ordered Sn0.4Ge0.6 (No. 44) by PBEsol => ΔH_f 0.1 eV atom⁻¹
V2MoAl (No. 131) by r2SCAN => ΔH_f -0.2 eV atom⁻¹